Computed values

compound, symmetry, theory, result
AlNiZr, Pnma, r2SCAN, nearest-neighbour Ni–Al distance 2.43 Å; nearest-neighbour Zr–Ni distance 2.66 Å
YMn2PaO8, C2, r2SCAN+U, nearest-neighbour Mn–O distance 1.86 Å; nearest-neighbour Pa–O distance 2.10 Å; nearest-neighbour Y–O distance 2.21 Å
α-Pd3Mg, I4/mmm, r2SCAN, nearest-neighbour Mg–Pd distance 2.76 Å; closest Pd–Pd contact distance 2.78 Å
Ag2Pd3Sb2, R-3m, r2SCAN, nearest-neighbour Pd–Sb distance 2.66 Å; nearest-neighbour Pd–Ag distance 2.83 Å
Ga2Ba3Ge2, C2/m, r2SCAN, nearest-neighbour Ga–Ge distance 2.56 Å; nearest-neighbour Ba–Ge distance 3.36 Å; nearest-neighbour Ba–Ga distance 3.42 Å
C6H20N2O8P2, P21/c, r2SCAN+rVV10, nearest-neighbour H–O distance 1.01 Å; nearest-neighbour H–N distance 1.03 Å; nearest-neighbour C–H distance 1.09 Å; nearest-neighbour P–O distance 1.51 Å
VPO4, Cc, r2SCAN+U, nearest-neighbour P–O distance 1.50 Å; nearest-neighbour V–O distance 2.00 Å
Nb2ZnAl3, P63/mmc, r2SCAN, closest Al–Al contact distance 2.50 Å; nearest-neighbour Zn–Al distance 2.54 Å; nearest-neighbour Nb–Al distance 2.94 Å